Calculated properties

1. Sr3AsSb [Pmmn]: PET-MAD-S 1.6+D3(BJ) (machine-learned potential) formation enthalpy -1.33 eV per atom
2. HfZrS4 [C2/c], sheet, 1 layer: rev-vdW-DF2 (remark: doubtful: it includes the strain energy of another functional's geometry) formation enthalpy -1.66 eV per atom
3. Ti3CuGa3 [C2/m]: LDA (remark: doubtful: it includes the strain energy of another functional's geometry) formation enthalpy -0.39 eV per atom
4. PtSeTe [P-3m1]: vdW-DF-C09 (remark: doubtful: it includes the strain energy of another functional's geometry) formation enthalpy -0.26 eV per atom
5. CsYCdBr6 [P312]: PBEsol formation enthalpy -1.69 eV per atom
6. La4AsPSe2 [C2]: HSE06 (remark: doubtful: it includes the strain energy of another functional's geometry) formation enthalpy -2.07 eV per atom
7. LaCoZn [P-62m]: r2SCAN+rVV10 formation enthalpy -0.05 eV per atom
8. Y3NbRu4 [P4/mmm]: PBEsol formation enthalpy -0.27 eV per atom
9. Ag2Ta2Se5S [Cm]: PBEsol formation enthalpy -0.56 eV per atom
10. K2SrZn2S4 [C2/m]: HSE06 formation enthalpy -1.35 eV per atom
11. Pb4CdTeSSe3 [Pm]: r2SCAN (remark: doubtful: it includes the strain energy of another functional's geometry) formation enthalpy -0.61 eV per atom
12. Sr4ZnCdGe4O2S12 [P-4]: r2SCAN formation enthalpy -1.45 eV per atom
13. FeCoNi3Pt3 [C2/m]: PBEsol formation enthalpy -0.10 eV per atom
14. MgCd2Y3Au2Ag [Amm2]: SCAN (remark: doubtful: it includes the strain energy of another functional's geometry) formation enthalpy -0.78 eV per atom
15. Mn3FeZn2Al2 [Fmmm]: r2SCAN-L (remark: doubtful: it includes the strain energy of another functional's geometry) formation enthalpy -0.21 eV per atom
16. RhCo2Ni [P4mm]: r2SCAN formation enthalpy 0.02 eV per atom
17. Ru5Ir [P-62m]: SCAN+rVV10 (remark: doubtful: it includes the strain energy of another functional's geometry) formation enthalpy -0.05 eV per atom
18. ordered Ta0.75Nb2.25Cr [Pm-3m]: r2SCAN formation enthalpy 0.19 eV per atom
19. SiBiTe3 [P-31m]: MACE-MPA-0+D3(BJ) (machine-learned potential) formation enthalpy -0.18 eV per atom
20. InGa2BNP3 [P1]: MACE-MPA-0 (machine-learned potential) formation enthalpy -0.15 eV per atom
21. FePt5Ni6 [Immm]: r2SCAN+rVV10 (remark: doubtful: it includes the strain energy of another functional's geometry) formation enthalpy -0.14 eV per atom
22. HfNi2Te3 [C2/m]: r2SCAN formation enthalpy -0.50 eV per atom
23. ordered LuSe0.75S0.25 [Pm-3m]: r2SCAN formation enthalpy -1.84 eV per atom
24. HfTiAg10 [I4/mmm]: HSE06 formation enthalpy 0.07 eV per atom
25. YBiMo2N6 [C2/c]: WC (remark: doubtful: it includes the strain energy of another functional's geometry) formation enthalpy -0.49 eV per atom
26. Ba5CaAs6 [Amm2]: r2SCAN formation enthalpy -1.29 eV per atom
27. SrZn [Pnma]: WC (remark: doubtful: it includes the strain energy of another functional's geometry) formation enthalpy -0.17 eV per atom
28. ZnV2O6 [C2]: PBEsol formation enthalpy -2.19 eV per atom
29. Sc3GaO [Cmcm]: PBEsol formation enthalpy -1.60 eV per atom
30. Ti5Ru6Al [Immm]: PET-OMat-S (machine-learned potential) formation enthalpy -0.76 eV per atom
31. AgAuAl2O4 [C2/m]: SevenNet-l3i5 (machine-learned potential) formation enthalpy -1.94 eV per atom
32. Pd4Ni4Pt [I4/mmm]: HSE06 formation enthalpy -0.20 eV per atom